Task: estimate the r2SCAN with spin–orbit coupling result for Rb4PtSi2O7 (P-1).
Answer: valence spin splitting 0.00 meV, valence spin splitting coefficient α 0.00 eV Å, conduction spin splitting 0.00 meV and conduction spin splitting coefficient α 0.00 eV Å

Q: What does r2SCAN with spin–orbit coupling give for monoclinic B8 La2 O15 (P2/c)?
A: The valence spin splitting is 0.00 meV, the valence spin splitting coefficient α is 0.00 eV Å, the conduction spin splitting is 0.00 meV and the conduction spin splitting coefficient α is 0.00 eV Å.

Task: estimate the r2SCAN with spin–orbit coupling result for Pb4Te3I2 (C2/m).
Answer: valence spin splitting 0.00 meV, valence spin splitting coefficient α 0.00 eV Å, conduction spin splitting 0.00 meV and conduction spin splitting coefficient α 0.00 eV Å

Q: What does r2SCAN with spin–orbit coupling give for trigonal As1 I6 K1 Mg1 (P312)?
A: The valence spin splitting is 150 meV and the conduction spin splitting is 79 meV.

Task: estimate the r2SCAN with spin–orbit coupling result for FrZnF3 (Pm-3m).
Answer: valence spin splitting 0.00 meV, valence spin splitting coefficient α 0.00 eV Å, conduction spin splitting 0.00 meV and conduction spin splitting coefficient α 0.00 eV Å

Task: estimate the r2SCAN with spin–orbit coupling result for triclinic C30H28S2 (P-1).
Answer: valence spin splitting 0.00 meV, valence spin splitting coefficient α 0.00 eV Å, conduction spin splitting 0.00 meV and conduction spin splitting coefficient α 0.00 eV Å

Task: estimate the r2SCAN with spin–orbit coupling result for monoclinic O3 P1 Rb2 (C2/m).
Answer: valence spin splitting 0.00 meV, valence spin splitting coefficient α 0.00 eV Å, conduction spin splitting 0.00 meV and conduction spin splitting coefficient α 0.00 eV Å

Task: estimate the r2SCAN with spin–orbit coupling result for rhombohedral potassium thallium zinc fluoride (K3Tl3ZnF8) (R-3m).
Answer: valence spin splitting 0.00 meV, valence spin splitting coefficient α 0.00 eV Å, conduction spin splitting 0.00 meV and conduction spin splitting coefficient α 0.00 eV Å

Q: What does r2SCAN with spin–orbit coupling give for orthorhombic francium gold oxide (FrAuO2) (Cmcm)?
A: The valence spin splitting is 0.00 meV, the valence spin splitting coefficient α is 0.00 eV Å, the conduction spin splitting is 0.00 meV and the conduction spin splitting coefficient α is 0.00 eV Å.

Q: What does r2SCAN with spin–orbit coupling give for PbBi2Nb2O9 (I4/mmm)?
A: The valence spin splitting is 0.00 meV, the valence spin splitting coefficient α is 0.00 eV Å, the conduction spin splitting is 0.00 meV and the conduction spin splitting coefficient α is 0.00 eV Å.

Q: What does r2SCAN with spin–orbit coupling give for trigonal F1 Li1 P1 (P-3m1)?
A: The valence spin splitting is 0.00 meV, the valence spin splitting coefficient α is 0.00 eV Å, the conduction spin splitting is 0.00 meV and the conduction spin splitting coefficient α is 0.00 eV Å.

Task: estimate the r2SCAN with spin–orbit coupling result for trigonal cesium calcium tin chloride (Cs3Ca2SnCl9) (P-3m1).
Answer: valence spin splitting 0.00 meV, valence spin splitting coefficient α 0.00 eV Å, conduction split off energy 0.37 eV, conduction spin splitting 0.00 meV and conduction spin splitting coefficient α 0.00 eV Å

Q: What does r2SCAN with spin–orbit coupling give for orthorhombic C8H5KO4 (Pca2_1)?
A: The valence spin splitting is 0.00 meV and the conduction spin splitting is 0.00 meV.

Task: estimate the r2SCAN with spin–orbit coupling result for orthorhombic Li2 Mg1 Se4 Si1 (Pmn2_1).
Answer: valence spin splitting 8 meV, valence spin splitting coefficient α 0.15 eV Å, conduction spin splitting 0.00 meV and conduction spin splitting coefficient α 0.07 eV Å

Task: estimate the r2SCAN with spin–orbit coupling result for orthorhombic Al1 Na1 O1 S1 (Pmc2_1).
Answer: valence spin splitting 0.00 meV and conduction spin splitting 0.00 meV

Q: What does r2SCAN with spin–orbit coupling give for hexagonal O1 Sr1 Te1 Zn1 (P6_3mc)?
A: The valence spin splitting is 0.00 meV, the conduction spin splitting is 0.00 meV and the conduction spin splitting coefficient α is 0.24 eV Å.

Task: estimate the r2SCAN with spin–orbit coupling result for monoclinic Br3 Nb1 Te1 (P2/c).
Answer: valence spin splitting 0.00 meV, valence spin splitting coefficient α 0.00 eV Å, conduction spin splitting 0.00 meV and conduction spin splitting coefficient α 0.00 eV Å

Q: What does r2SCAN with spin–orbit coupling give for orthorhombic strontium titanium nitride (SrTi4N6) (Cmcm)?
A: The valence spin splitting is 0.00 meV, the valence spin splitting coefficient α is 0.00 eV Å, the conduction spin splitting is 0.00 meV and the conduction spin splitting coefficient α is 0.00 eV Å.

Q: What does r2SCAN with spin–orbit coupling give for orthorhombic potassium zinc tin germanide (K4Zn2SnGe) (Amm2)?
A: The valence spin splitting is 0.00 meV, the valence spin splitting coefficient α is 0.10 eV Å and the conduction spin splitting is 0.00 meV.

Task: estimate the r2SCAN with spin–orbit coupling result for tetragonal potassium barium cerium fluoride (K2BaCeF8) (I-4m2).
Answer: valence spin splitting 0.00 meV and conduction spin splitting 0.00 meV

Q: What does r2SCAN with spin–orbit coupling give for orthorhombic rubidium calcium selenide (Rb2CaSe2) (Ibam)?
A: The valence spin splitting is 0.00 meV, the valence spin splitting coefficient α is 0.00 eV Å, the conduction spin splitting is 0.00 meV and the conduction spin splitting coefficient α is 0.00 eV Å.

Q: What does r2SCAN with spin–orbit coupling give for orthorhombic strontium zinc tin oxide (Sr2ZnSnO5) (Cmc2_1)?
A: The valence spin splitting is 0.00 meV, the valence spin splitting coefficient α is 0.05 eV Å and the conduction spin splitting is 0.00 meV.

Q: What does r2SCAN with spin–orbit coupling give for cubic rubidium magnesium tin fluoride (Rb2MgSnF6) (Fm-3m)?
A: The valence spin splitting is 0.00 meV, the valence spin splitting coefficient α is 0.00 eV Å, the conduction spin splitting is 0.00 meV and the conduction spin splitting coefficient α is 0.00 eV Å.

Task: estimate the r2SCAN with spin–orbit coupling result for triclinic C6H14MgN8O14 (P-1).
Answer: valence spin splitting 0.00 meV, valence spin splitting coefficient α 0.00 eV Å, conduction spin splitting 0.00 meV and conduction spin splitting coefficient α 0.00 eV Å